harmonic transition-state theory on r2SCAN+rVV10//rev-vdW-DF2 predicts that RuOF₄* → RuOF₃* + F* on Ru(0001) (remark: the same calculation in rev-vdW-DF2 missed its lab check on barriers) has a log10 k_fwd (s⁻¹) at 200 °C of 10.1, a log10 k_fwd (s⁻¹) at 300 °C of 10.7, a log10 k_fwd (s⁻¹) at 400 °C of 11.1, a base-10 logarithm of the per-site reverse rate constant in s⁻¹ at 300 °C and unit coverages of 5.9 and a log₁₀ of the surface reaction probability per collision from the gas phase at 300 °C of 0.0.
harmonic transition-state theory on r2SCAN+rVV10//rev-vdW-DF2 predicts that Rh(cyclo[C(CHCH₃)CHCHCHCH])(cod)* → Rh(cod)* + cyclo[C(CHCH₃)CHCHCHCH]* on Rh(111) (cod: 1,5-cyclooctadiene) (remark: the same calculation in rev-vdW-DF2 missed its lab check on barriers; the slab's lower magnetic state isn't used) has a log10 k_fwd (s⁻¹) at 200 °C of 12.9, a log10 k_fwd (s⁻¹) at 300 °C of 13.0, a log10 k_fwd (s⁻¹) at 400 °C of 13.0 and a base-10 logarithm of the per-site reverse rate constant in s⁻¹ at 300 °C and unit coverages of 5.5.
harmonic transition-state theory on optB88-vdW//rev-vdW-DF2 predicts that the surface reaction TiBr₄* + AlH₃* → AlH₃Br* + TiBr₃* on the Al-terminated γ-TiAl(110) surface (remark: the same calculation in rev-vdW-DF2 missed its lab check on barriers; a lower path, on which other bonds change too, may exist) has a common logarithm of the rate constant of the forward reaction in s⁻¹ per site, at 200 °C and unit coverages of 2.9, a common logarithm of the rate constant of the forward reaction in s⁻¹ per site, at 300 °C and unit coverages of 4.7 and a common logarithm of the rate constant of the forward reaction in s⁻¹ per site, at 400 °C and unit coverages of 6.0.
harmonic transition-state theory on optB88-vdW//rev-vdW-DF2 gives the elementary step *HfNBr₂ → *HfBr₂ + *N on the Hf/N-terminated (100) facet of HfN (remark: the same calculation in rev-vdW-DF2 missed its lab check on barriers; the program warned about an electronic state) a log10 k_fwd (s⁻¹) at 200 °C of -19.5, a log10 k_fwd (s⁻¹) at 300 °C of -13.8, a log10 k_fwd (s⁻¹) at 400 °C of -9.9 and a base-10 logarithm of the per-site reverse rate constant in s⁻¹ at 300 °C and unit coverages of 6.7.